Calculated properties

SiHBr2 adsorbed on Si-terminated ZrSi2(021) (axes c < a < b) by rev-vdW-DF2 → shortest bond from adsorbate Si to surface Si 2.31 Å, shortest bond from adsorbate Si to surface Zr 2.98 Å, shortest bond from adsorbate H to surface Zr 2.15 Å, Br-Si bond length within the adsorbate 2.23 Å, Si-H bond length within the adsorbate 1.56 Å
α-cristobalite SiO2(101) with 4.9 single silanols per nm², band of the skeletal bend at N bonded to two C and Hf (mixed with the torsion of CH3 bonded to N; Hf-N stretch of N bonded to two C and Hf; one mode per cell) at the reacting site after the step O-Hf(C5H5)(NMe2)2* → O-HfH(C5H5)(NMe2)* + MeN=CH2 (earlier: HfCp(NMe2)3 binds at O-H and loses NMe2 as HNMe2), 1.6 nm² cell by GGA-PBEsol (remark: not checked against measurements; the product may have lower forms; rough, from few k-points) → infrared intensity (per cell, summed over both in-plane directions) 1.6 km/mol
cyclo[CH2CH2CH2CH2CH2]* + * → cyclo[CH2CH2CH2CH2CH]* + H* on TiN(100) (N/Ti-terminated) by harmonic transition-state theory on optB88-vdW//rev-vdW-DF2 (remark: the same calculation in rev-vdW-DF2 missed its lab check on barriers) → log10 of the forward rate constant in s⁻¹ (200 °C) -3.0, log10 of the forward rate constant in s⁻¹ (300 °C) -0.5, log10 of the forward rate constant in s⁻¹ (400 °C) 1.3, log10 of the backward rate constant in s⁻¹ (300 °C, per site at unit coverages) 7.3, log10 of the reaction probability per collision from the gas (300 °C) -11.5
Σ27 (552)[1-10] symmetric tilt grain boundary in bcc W by r2SCAN meta-GGA (remark: this method missed its lab check) → grain boundary energy 2.88 J/m², excess volume per area 0.25 Å
amorphous AlN network, reaction Al-N + NH3 → Al-NH2 + H-N of one molecule with one Al-N bond, at one 1.86 Å bond picked for a low transition state, with the attacked Al bonded to 4 N, and the leaving N to 4 Al at angles of 86°, 107° and 162° to the bond by rev-vdW-DF2 on r²SCAN+rVV10 geometries (remark: barely checked against measurements; a learned potential made the glass; other bonds change too; probably about 0.2 eV too low, to judge by coupled cluster on molecules; the search is unsure in glasses with a metal; the attacked bond doesn't fully break) → transition-state energy (relative to the free gas and the empty glass) 0.15 eV
fluorine-covered MgO(111) starting from 13.1 bridge-bonded F per nm², after 2.2 substitutions per nm² of one O by 2 F, reaction O(surface) + 2 HF(g) → 2 F(surface) + H2O(g), 0.92 nm² cell by RPBE//r²SCAN+rVV10 (remark: not checked against measurements; a rebuilt layer, which a real surface needn't reach) → mean reaction energy (from zero up to this coverage) -1.12 eV, mean reaction energy (from 1.1 per nm² up to this coverage) -1.76 eV
Si in Fd-3m, ordered alloy with C on 1 of 32 Si sites, neutral Si31C cell of symmetry I-43m, in shear on (111) along [11-2], other stresses relaxed by GGA-PBEsol → true shear stress (at 1.4% shear strain) 0.76 GPa, true shear stress (at 3.5% shear strain) 1.83 GPa, true shear stress (at 7% shear strain) 3.32 GPa, true shear stress (at 10.5% shear strain) 4.48 GPa, true shear stress (at 14% shear strain) 5.27 GPa, true shear stress (at 17.5% shear strain) 5.82 GPa
the gas-phase reaction HfCp2Cl2 + SiH3OH → Hf(OSiH3)Cp2Cl + HCl, second reactant: a molecular model of a lone silanol, in its smallest model; surface modeled: silica by ωB97M-V//ωB97X-D3(BJ) → Eckart tunneling factor at the highest transition state (100 °C) 1, Eckart tunneling factor at the highest transition state (200 °C) 1, Eckart tunneling factor at the highest transition state (300 °C) 1, Eckart tunneling factor at the highest transition state (400 °C) 1
CH_ad on the Al3Sc(111) facet terminated by both Al and Sc in the presence of 13.8 preadsorbed aluminum atoms per nm², 1.16 nm² cell by rev-vdW-DF2 → net Bader charge on the adsorbate -2.09 e, work function change on adsorption -0.14 eV, highest harmonic wavenumber of the adsorbate 2910 cm-1
bare Mo(110) surface, reaction Mo(PhEt)2 → Mo(PhEt)* + PhEt* (Mo(PhEt)2 = bis(ethylbenzene)molybdenum) at a full inhibitor layer of bis(dimethylamino)dimethylsilane (bound by SiMe2(NMe2)2 → SiC6H17N2* + ½ H2; 2.0 per nm²), 1.54 nm² cell by optB88-vdW//r²SCAN+rVV10 (remark: not checked against measurements; a structure isn't fully relaxed; the inhibitors move aside, over an unknown barrier) → reaction energy (from the separated reactants to the adsorbed products) -1.10 eV
c-BN, N-site H, charge -2, H relaxed off the site, like an interstitial beside a vacancy, no free-carrier scattering by PBEsol (partly with r²SCAN force constants) + T-matrix and Boltzmann transport (remark: the same calculation in r2SCAN missed its lab check on dopants that give free carriers; the defect's scattering is probably a little low; from a small supercell, whose images affect the defect strongly; rough, as a distortion around the defect is nearly unstable) → lattice thermal conductivity at 300 K (1e17 defects/cm³) 866 W/(m K), lattice thermal conductivity at 300 K (1e18 defects/cm³) 846 W/(m K), lattice thermal conductivity at 300 K (1e19 defects/cm³) 706 W/(m K), lattice thermal conductivity at 300 K (1e20 defects/cm³) 349 W/(m K), lattice thermal conductivity at 300 K (1e21 defects/cm³) 113 W/(m K)
amorphous Ga-Zn oxide (Ga:Zn = 1:1), O atom (neighbours Ga at 1.84 Å (which has 4 O), Zn at 1.90 Å (3 O), Zn at 1.93 Å (4 O); 2.9 Å from the defect) at an O vacancy (charge +1; the missing O was bonded to 1 Ga and 2 Zn; nearest metals Ga at 1.6 Å, Zn at 1.9 Å, Zn at 1.9 Å, Zn at 3.4 Å and Zn at 3.5 Å) by LAK on r²SCAN geometries (remark: a learned potential made the glass; this form is never the stable one in HSE06) → net s spin on the atom (in its PAW sphere) 0.006 electrons, net p spin on the atom (in its PAW sphere) 0.034 electrons
β-Si3N4(0001) with 6.0 × 10¹⁴ NH2/cm² and 6.0 × 10¹⁴ NH/cm², etch step (*N)2(*NH)SnF + HF(g) + H2O(g) → (*N)2SnF2···*NH2 + H2O(g) (HF adding across the Sn-N back bond (to *NH), with H2O as the proton's relay; Sn in place of the reacting Si atom), 1.50 nm² cell by HSE06-D3(BJ)//r²SCAN+rVV10 with a CCSD(T) cluster correction (remark: not checked against measurements) → co-adsorption energy of both molecules before reaction (negative if bound) -1.19 eV, reaction energy (from the separated reactants to the separated products) -1.02 eV, reaction energy (from the separated reactants to the adsorbed products, before desorption) -1.47 eV, desorption energy of the gaseous product 0.44 eV
gaseous ZrF2(NH2)⁺, singlet, cation of: amidodifluorozirconium by ωB97X-D3(BJ) → zero-point energy 0.805 eV, lowest harmonic wavenumber 94 cm-1, highest harmonic wavenumber 3585 cm-1
N(CH3)2* adlayer on Sc–Si-terminated ScSi(010) (axis lengths c < a < b), 1.16 nm² cell by optB88-vdW//rev-vdW-DF2 (remark: not checked against measurements) → mean formation energy per adsorbate (0.9 per nm², against CH4(g), NH3(g) and H2(g)) 0.58 eV, mean formation energy per adsorbate (1.7 per nm², against CH4(g), NH3(g) and H2(g)) 0.56 eV, mean formation energy per adsorbate (2.6 per nm², against CH4(g), NH3(g) and H2(g)) 0.56 eV, mean formation energy per adsorbate (3.4 per nm², against CH4(g), NH3(g) and H2(g)) 0.54 eV, mean formation energy per adsorbate (5.2 per nm², against CH4(g), NH3(g) and H2(g)) 0.65 eV
indium nitride InN in P63mc, slip by 1/3[-12-10] on (10-10), between atomic planes 2.04 Å apart, under 2% compressive biaxial strain in the plane by r2SCAN meta-GGA (remark: not checked against measurements) → unstable stacking fault energy (relaxed only along the normal) 1290 mJ/m², fraction of the slip at the energy's maximum (relaxed only along the normal) 0.5, greatest restoring stress (relaxed only along the normal) 12.19 GPa
TS of the protolysis Pt(CH3)2(CO)2(g) + HCl(g) → Pt(CH3)Cl(CO)2(g) + CH4(g), singlet path by ωB97X-D3(BJ) → Pt-C distance (breaking bond) 2.26 Å, Pt-C Mayer bond order (breaking bond) 0.53, H-Cl distance (breaking bond) 1.69 Å, H-Cl Mayer bond order (breaking bond) 0.43, Pt-Cl distance (forming bond) 2.91 Å, Pt-Cl Mayer bond order (forming bond) 0.22
gas-phase dissociative ionization e⁻ + CNMe → NMe⁺ (rearranged) + C + 2 e⁻, parent molecule: methyl isocyanide by PBE0-D3(BJ)//ωB97X-D3(BJ) → thermochemical threshold energy at 0 K 16.29 eV
PO/Ir(211) by optB88-vdW//rev-vdW-DF2 (remark: the same calculation in rev-vdW-DF2 missed its lab check) → formation energy (against H2O(g), PH3(g) and H2(g)) -2.46 eV
gaseous ZnMe(CH2SiMe3), name: methyl(trimethylsilylmethyl)zinc by ωB97X-D3(BJ) → zero-point energy 4.718 eV
gas-phase reaction Si(OtBu)4 + HF → SiF(OtBu)3 + tBuOH by transition-state theory on ωB97M-V//PBE0-D3(BJ) (remark: not checked against measurements; the barrier from the reactants' complex may be much higher) → log10 of the rate per molecule in s⁻¹ under 100 Pa of the co-reactant (200 °C) -5.9, log10 of the rate per molecule in s⁻¹ under 100 Pa of the co-reactant (300 °C) -4.4, log10 of the rate per molecule in s⁻¹ under 100 Pa of the co-reactant (400 °C) -3.4
Li/Sc co-substituted wurtzite ZnO with cation-site fractions of 16.7% Li and 16.7% Sc, stress-free, one quasi-random Zn32Li8Sc8O48 cell by HSE06 hybrid DFT (remark: the same calculation in r2SCAN+rVV10 missed its lab check) → optical permittivity perpendicular to c 3.54, optical permittivity along c 3.59
electron-induced dipolar dissociation of gaseous HfCl3Br into Br⁻ and HfCl3⁺ by CCSD(T)//ωB97X-D3(BJ) (remark: not checked against measurements) → thermochemical threshold energy at 0 K 9.04 eV
TS for inward diffusion of N at Al-terminated RuAl(100), the most weakly bound atom of an adsorbed layer of 9.8 N atoms/nm² (7 per cell), with the others left on the surface, between its most stable site on the surface and that up to 2.15 Å deep by rev-vdW-DF2 → largest displacement of a host atom (in the cell, from all its N atoms together) 0.54 Å, strain energy of the host lattice (in the cell, from all its N atoms together) 5.61 eV